Computed values

1. NbMoS₂Se₂ in P6̄m2, (0001) plane strained biaxially by +3%: GFN1-xTB (tight binding) density of states within about 0.2 eV of the Fermi level 0.872 states/eV per atom, energy relative to the unstrained cell 14.68 meV/atom, mean in-plane stress, positive in tension 4.135 GPa
2. CsCl-type PdIn: WC density of states within about 0.2 eV of the Fermi level 0.355 states/eV per atom
3. LaNiCoGe₂ in I4̄m2: DFT-PBEsol density of states within about 0.2 eV of the Fermi level 0.748 states/eV per atom, spin polarisation near the Fermi level -10.68 %, largest spin moment on one atom 0.895 μB
4. tetragonal dimolybdenum nitride, (001) plane strained biaxially by +2.4%: DFT-PBE density of states within about 0.2 eV of the Fermi level 0.673 states/eV per atom